pyrochlore dysprosium titanate
functional: r²SCAN
theoretical density: 6.89 g cm⁻³
decomposition energy (negative if stable): 13 meV per atom
observed: density = 6870 kg/m³, or 6.87 g/cm³

zinc-blende boron nitride, temperature: 300
functional: r²SCAN+rVV10
c-axis κ_lat at 300 K from first-principles Boltzmann transport (r²SCAN): 867.87 W/m-K
observed: thermal conductivity = 6 W/(cm K) (cubic, 300 K)

AlVO2(OH)2 (#12), temperature: 300
functional: r²SCAN+rVV10
four-phonon contribution to the total scattering rate of heat-carrying phonons at 300 K (BTE, r2SCAN): 3.5 %
thermal-conductivity-weighted median phonon mean free path at 300 K from r2SCAN BTE calculations: 79.3 nm

Cs2SnCl4 (I4/mmm), (211) surface
functional: r²SCAN+rVV10
surface energy γ: 0.16 J/m^2

BaCdTi2O6 (barium cadmium titanium oxide) (#225)
functional: HSE06, of the electrons alone, at long wavelengths
birefringence Δn: 0.000
n: 2.401

BaPtSi2P (#107)
functional: GGA-PBEsol
theoretical density: 7.37 g cm⁻³
decomposition energy (negative if stable): 28 meV per atom
total DOS at the Fermi energy: 0.23 per eV per atom

Be2SeS (#115)
functional: r²SCAN
theoretical density: 3.40 g cm⁻³
decomposition energy (negative if stable): 16 meV per atom
cohesive energy of the solid: 4.33 eV atom⁻¹

Bi2InO6 (bismuth indium oxide) (#136)
functional: r²SCAN+rVV10
modulus of rigidity: 58 GPa
modulus of elasticity in tension: 156 GPa

Th3As4 (thorium arsenide) (#62)
functional: Boltzmann equation in r²SCAN
remark: without scattering by electrons; metallic, and in good metals electrons carry most of the heat; the lattice part leaves out scattering by electrons, so may be too high
κ_L anisotropy (max/min) at 300 K from the r²SCAN phonon BTE: 2.07
lattice thermal conductivity along the least conductive direction at 300 K (BTE, r2SCAN): 1.13 W/m-K
average lattice thermal conductivity at 300 K from the Boltzmann transport equation with r2SCAN: 1.54 W/m-K
observed: Th3As4 (I-43d): thermal conductivity = 5.44 W/(m K)

LiVO2 (C2/m), temperature: 300
functional: r²SCAN+U
r2SCAN+U BTE 4ph share of heat-carrying phonon scattering at T = 300 K: 10.4 %
mean free path at which the normalized cumulative κ_ph reaches 0.5 at 300 K in r²SCAN+U BTE calculations: 10.7 nm

indium(III) selenide (In2Se3) (#5)
functional: HSE
theoretical minimum vertical gap between the valence and conduction bands: 1.66 eV
observed: In2Se3 (phase not stated): smallest direct gap = 1.42 eV (direct)

rock-salt InP (Fm-3m)
functional: r²SCAN
√⟨v_F²⟩: 7.47 10⁵ m/s
a-axis plasma frequency: 6.28 eV
b-axis plasma frequency: 6.28 eV
ħω_p,c: 6.28 eV